| crystal | symmetry | system | theory | result | measured |
|---|---|---|---|---|---|
| GaAl₂BAs₄ | Imm2, #44 | - | r²SCAN | ρ 4.337 g/cm3; average nearest-neighbour interatomic distance 2.252 Å; lattice parameter a 4.008 Å; unit cell dimension b 12.83 Å; unit-cell parameter c 6.467 Å; average first-shell bond length around the As site 2.316 Å | - |
| BaV₂HfO₆ | P4/mmm, #123 | - | r²SCAN | ρ 7.453 g/cm3; average nearest-neighbour interatomic distance 2.057 Å; lattice parameter a 3.893 Å; unit-cell parameter c 7.550 Å; mean bond length between the Hf site and its 12 nearest neighbours 2.562 Å | - |
| Pd3Ge4 | C2/m | - | r²SCAN | ρ 8.437 g/cm3; average nearest-neighbour interatomic distance 2.516 Å; lattice parameter a 12.36 Å; unit cell dimension b 3.732 Å; unit-cell parameter c 5.234 Å; β angle of the conventional unit cell 96.27 deg | - |
| CaGeS₂ | Fd-3m, #227 | - | r²SCAN | ρ 3.366 g/cm3; average nearest-neighbour interatomic distance 2.778 Å; lattice parameter a 11.18 Å; mean bond length between the S site and its 6 nearest neighbours 2.794 Å | - |
| TaWTiS₆ | Cm, #8 | - | r2SCAN+D3(BJ) | ρ 5.947 g/cm3; average nearest-neighbour interatomic distance 2.427 Å; lattice parameter a 12.27 Å; unit cell dimension b 3.264 Å; unit-cell parameter c 9.698 Å; β angle of the conventional unit cell 119.5 deg | - |
| rutile tungsten dioxide | - | - | r2SCAN+D3(BJ) | ρ 10.83 g/cm3; average nearest-neighbour interatomic distance 1.967 Å; lattice parameter a 4.971 Å; unit-cell parameter c 2.679 Å; minimum nearest-neighbour distance for W 1.967 Å | WO2 (monoclinic, P21/c): density = 10.82 g/cm³ (X-ray density) |
| CaGaAlSe₂TeS | P1, #1 | - | GGA-PBEsol | ρ 4.106 g/cm3; average nearest-neighbour interatomic distance 2.436 Å; lattice parameter a 6.196 Å; unit cell dimension b 9.512 Å; unit-cell parameter c 10.60 Å; mean bond length between the Ca site and its 4 nearest neighbours 2.986 Å | - |
| ScBN₂ | P2₁/m, #11 | - | r2SCAN+D3(BJ) | ρ 3.535 g/cm3; average nearest-neighbour interatomic distance 1.695 Å; lattice parameter a 5.270 Å; unit cell dimension b 2.646 Å; unit-cell parameter c 5.667 Å; β angle of the conventional unit cell 94.95 deg | - |
| CoIrF₆ | P3, #143 | - | GGA-PBEsol | ρ 6.455 g/cm3; average nearest-neighbour interatomic distance 1.930 Å; lattice parameter a 4.912 Å; unit-cell parameter c 13.49 Å | - |
| In₄Bi | P-3m1, #164 | - | GGA-PBEsol | ρ 8.234 g/cm3; average nearest-neighbour interatomic distance 3.284 Å; lattice parameter a 3.421 Å; unit-cell parameter c 13.29 Å; minimum nearest-neighbour distance for Bi 3.390 Å | - |
| Sn₃S₂Se₂Te₂ | P3m1, #156 | - | r2SCAN+D3(BJ) | ρ 5.661 g/cm3; average nearest-neighbour interatomic distance 2.722 Å; lattice parameter a 3.855 Å; average first-shell bond length around the Sn site 2.723 Å | - |
| Au₅PbGe | P4/mmm, #123 | - | GGA-PBEsol | ρ 15.51 g/cm3; average nearest-neighbour interatomic distance 2.741 Å; lattice parameter a 4.390 Å; unit-cell parameter c 7.025 Å; average first-shell bond length around the Au site 2.877 Å | - |
| K₂HgSiSe₄ | I-42m, #121 | - | HSE06 | ρ 4.596 g/cm3; average nearest-neighbour interatomic distance 2.615 Å; lattice parameter a 8.100 Å; unit-cell parameter c 6.858 Å; mean bond length between the Si site and its 4 nearest neighbours 2.296 Å | - |
| AgGaSe2 | Pmn21 | - | r²SCAN | ρ 5.522 g/cm3; average nearest-neighbour interatomic distance 2.422 Å | AgGaSe2 (chalcopyrite, I-42d): density = 5.84 g/cm³ (X-ray) |
| SbI₃ (antimony triiodide) | C2/m, #12 | - | r2SCAN+rVV10 | ρ 5.037 g/cm3; average nearest-neighbour interatomic distance 3.025 Å; lattice parameter a 7.411 Å; unit cell dimension b 12.85 Å; unit-cell parameter c 7.379 Å; β angle of the conventional unit cell 109.4 deg | SbI3 (hexagonal, R-3): density = 4.85 g/cm³ (297 K) |
| SnSe₂ (tin diselenide) | R-3m, #166 | - | r2SCAN+D3(BJ) | ρ 5.731 g/cm3; average nearest-neighbour interatomic distance 2.711 Å; lattice parameter a 3.824 Å; mean bond length between the Sn site and its 6 nearest neighbours 2.711 Å | SnSe2 (trigonal, P-3m1): density = 6.01 g/cm³ |
| W₂SSe₃ | Cm, #8 | - | r2SCAN+D3(BJ) | ρ 8.848 g/cm3; average nearest-neighbour interatomic distance 2.467 Å; lattice parameter a 26.48 Å; unit cell dimension b 3.266 Å; unit-cell parameter c 5.653 Å; β angle of the conventional unit cell 102.2 deg | - |
| Zr₄VCrN₆ | C2/m, #12 | - | r²SCAN | ρ 6.774 g/cm3; average nearest-neighbour interatomic distance 2.006 Å; lattice parameter a 12.52 Å; unit cell dimension b 3.105 Å; unit-cell parameter c 7.273 Å; β angle of the conventional unit cell 106.9 deg | - |
| BaS₆ | C2/c, #15 | - | GGA-PBEsol | ρ 3.060 g/cm3; average nearest-neighbour interatomic distance 2.198 Å; lattice parameter a 9.953 Å; unit cell dimension b 8.180 Å; unit-cell parameter c 9.115 Å; β angle of the conventional unit cell 105.3 deg | - |
| PtPd₆Ag | P4/mmm, #123 | - | r²SCAN | ρ 12.80 g/cm3; average nearest-neighbour interatomic distance 2.771 Å; lattice parameter a 3.930 Å; unit-cell parameter c 7.909 Å; mean bond length between the Ag site and its 12 nearest neighbours 2.797 Å | - |
| CH4N2Se | P-421m | - | HSE06+D3 | ρ 1.854 g/cm3; average nearest-neighbour interatomic distance 1.159 Å; unit-cell parameter c 5.704 Å; average first-shell bond length around the Se site 1.862 Å | - |
| Zr7Mo | P4/mmm | - | r²SCAN | ρ 6.980 g/cm3; average nearest-neighbour interatomic distance 3.002 Å; lattice parameter a 4.939 Å; unit-cell parameter c 7.163 Å; average first-shell bond length around the Zr site 3.205 Å | - |
| Hf2RhZn3 | P4mm | - | r²SCAN | ρ 11.07 g/cm3; average nearest-neighbour interatomic distance 2.683 Å; lattice parameter a 3.093 Å; unit-cell parameter c 10.28 Å; mean bond length between the Zn site and its 10 nearest neighbours 2.835 Å | - |
| Sr₂MnGe₂OS₆ | P-42₁m, #113 | ferromagnetic (100) planes stacked antiferromagnetically | r²SCAN | ρ 3.426 g/cm3; average nearest-neighbour interatomic distance 2.230 Å | Sr2MnGe2OS6 (tetragonal, P-421m): density = 3.45 g/cm³ (calculated from lattice parameters, X-ray) |